Computed values

When Zr3GeO8 [I-42m] is calculated with DFT-r2SCAN, the shear modulus of elasticity is 64.1 GPa and the elastic modulus (E) is 175 GPa.

When Y2InN [P63/mmc] is calculated with DFT-r2SCAN, the calculated density is 6.00 g/cm3, the decomposition energy (negative if stable) is 100 meV atom⁻¹, the E_coh is 5.06 eV per atom and the D(EF) is 0.53 per eV per atom.

When As2Se3 [C2/m] is calculated with r2SCAN+rVV10, the calculated density is 5.31 g/cm3, the decomposition energy (negative if stable) is 14 meV atom⁻¹ and the E_coh is 2.97 eV per atom. Experiment gives As2Se3 (amorphous) a density of 4.63 g/cm³. Experiment gives As2Se3 (phase not stated) a cohesive energy of 2.93 eV per atom (heats of formation).

When barium molybdenum oxide (Ba2MoO4) [Immm] is calculated with r2SCAN+U, the E_form is -2.7 eV per atom.

We ran DFT-r2SCAN on barium indium phosphide (BaIn2P2) [P21/m] and found that its shear modulus of elasticity is 29 GPa and its elastic modulus (E) is 71 GPa.

We ran Boltzmann equation in r2SCAN on calcium hafnium oxide (Ca6HfO8) [Fm-3m] and found that its proportion of κL due to wave-like phonon tunnelling at 300 K (Boltzmann equation, r2SCAN) is 4.75 %, its max-to-min anisotropy ratio of the phonon thermal conductivity at 300 K from r²SCAN BTE calculations is 1.00, its r2SCAN phonon thermal conductivity κph in the direction of poorest heat conduction at 300 K is 7.54 W m⁻¹ K⁻¹, its average frequency-normalised phonon linewidth at 300 K (Boltzmann transport, r2SCAN) is 1.78 % and its average lattice thermal conductivity at 300 K from the Boltzmann transport equation with r2SCAN is 7.54 W m⁻¹ K⁻¹.

When rhodium bismuth sulfide (Rh3Bi2S2) [C2/m] is calculated with r2SCAN+rVV10, the volume per atom is 20 Å³ per atom.

When Ce2O2(CN2) [P-3m1] is calculated with DFT-r2SCAN, the volume per atom is 16 Å³ per atom.

When Ho6Cu16Al7 [Fm-3m] is calculated with DFT-r2SCAN, the Ep,mid/Ep,max of the three principal plasma energies is 1, the planar-surface αs is 35 %, the visible light transmittance of a film 200 nm thick is 0.00 %, the plasmonic quality factor −ε1/ε2 at 555 nm is 0.38, the spectral reflectance at 555 nm is 55 % and the reflectance difference between polarizations at 555 nm is 0 points.

We ran r2SCANh on ilmenite-type ZnSnO3 [R-3] and found that its electronic part of the relative permittivity (εel) is 4.00, its wavenumber of the lowest optical phonon at the Γ point is 122 cm⁻¹ and its highest zone-centre vibrational frequency including the LO shift is 668 cm⁻¹.

We ran DFT-r2SCAN on RbCuHfSe3 [Cmcm] and found that its compression modulus is 38 GPa.

When TiGeTe6 [C2/m] is calculated with G0W0 with spin-orbit coupling, the calculated energy gap is 0.6 eV.

When GeTe2 [R-3m] is calculated with optB86b-vdW, the calculated density is 6.61 g/cm3, the decomposition energy (negative if stable) is 109 meV atom⁻¹ and the D(EF) is 0.75 per eV per atom.

We ran DFT-r2SCAN on In7GeIrO8 [F-43m] and found that its ε∞ (r2SCAN) is 6.82.

When Li2Au6In [P42/mnm] is calculated with Meep, on r2SCAN, the extinction ratio of the wire-grid polariser at a wavelength of 365 nm is 18.6 dB and the wire-grid polarizer transmittance at 365 nm is 63 %.

When intermetallic Y2Pt [Pnma] is calculated with DFT-r2SCAN, the compression modulus is 74 GPa.

When Sr2MnSbO6 [I4/m] is calculated with DFT-r2SCAN, the E_form is -2.5 eV per atom.

When Ca2AsI [R-3m] is calculated with DFT-HSE06, the calculated minimum direct energy gap is 2.56 eV.

We ran derived from AMSET without the carriers' screening of phonons (r2SCAN's bands fitted to HSE06's, with spin-orbit coupling), and from the phonons' Boltzmann equation (r2SCAN) on CdZn3Se4 [Pmn21] and found that its p-type zT_max at 600 K with κ_lat extrapolated from 300 K is 0.115.

When the (10-11) surface plane of scandium rhodium phosphide (ScRh6P4) [P-6] is calculated with DFT-r2SCAN, the E_surf is 1.6 J/m^2.

We ran DFT-r2SCAN on calcium nickel oxide (Ca2NiO4) [I4/mmm] (remark: the magnetic order is undecided) and found that its maximum local magnetic moment is 0.05 μB, its μ0M is 0.01 T and its energy gain of the FM state over the most stable alternative spin configuration is 1 meV per magnetic atom.

We ran DFT-r2SCAN on ordered Ga0.75Al0.25N [Pmn21] (temperature: 300) and found that its lattice thermal conductivity along the most conductive direction at 300 K (BTE, r2SCAN) is 137.04 W m⁻¹ K⁻¹, its average lattice thermal conductivity κL at 300 K without isotope scattering (Boltzmann transport equation, r2SCAN) is 142.73 W m⁻¹ K⁻¹, its four-phonon contribution to the total scattering rate of heat-carrying phonons at 300 K (BTE, r2SCAN) is 3.0 %, its cutoff MFP giving half of the total lattice thermal conductivity at 300 K by the BTE with the r2SCAN meta-GGA is 651.3 nm, its r2SCAN phonon thermal conductivity in the a direction at 300 K from Boltzmann transport theory is 132.35 W m⁻¹ K⁻¹ and its κph(300 K) parallel to b from the Peierls–Boltzmann equation at the r²SCAN level is 129.87 W m⁻¹ K⁻¹.

We ran DFT-PBEsol on zirconium silicide (Zr2Si) [I4/mcm] and found that its ρ(300 K) for 8 nm × 8 nm wire is 19.0 μΩ cm.

We ran r2SCAN+rVV10 on the (112) surface plane of intermetallic SrPtIn [Pnma] and found that its workfunction is 3.3 eV.

When BeTe [Fm-3m] is calculated with DFT-HSE06, the calculated energy gap is 0.0 eV. Experimentally, BeTe (zinc blende, F-43m) has a band gap of 2.8 eV (300 K, indirect, optical reflection).

We ran DFT-r2SCAN on strontium lutetium oxide (SrLu2O4) [Cmcm] and found that its lattice thermal conductivity along the most conductive direction at 300 K (BTE, r2SCAN) is 12.49 W m⁻¹ K⁻¹.

When Sr2ZnN2 [I4/mmm] is calculated with G0W0 with spin-orbit coupling, the calculated energy gap is 1.9 eV.

When calcite-type InBO3 is calculated with r2SCAN with the gap of HSE06, with independent particles, the film extinction coefficient at 365 nm is 0.00 and the Re(ñ) of the film at 365 nm is 1.85.

We ran Boltzmann equation in PET-MAD, on a structure that the potential relaxed and DFT didn't on AlSiSe3 [P-31m] (temperature: 300, grain: 20) and found that its κl,avg (grain size 20 nm, 300 K, MLIP-BTE) is 2.42 W m⁻¹ K⁻¹.

When nickel palladium telluride (NiPdTe) [P4/nmm] is calculated with r2SCAN+rVV10, the a-axis plasma frequency is 5.60 eV, the Drude plasma frequency for E ∥ b is 5.60 eV, the c-axis plasma frequency is 4.19 eV and the highest Drude plasma frequency along any direction is 5.60 eV.

When spinel CdIn2O4 is calculated with DFT-r2SCAN, the compression modulus is 147 GPa.

We ran r2SCAN+rVV10 on Ho4GaSe3 [Pm-3m] and found that its calculated density is 8.60 g/cm3, its decomposition energy (negative if stable) is 3 meV atom⁻¹ and its D(EF) is 0.25 per eV per atom.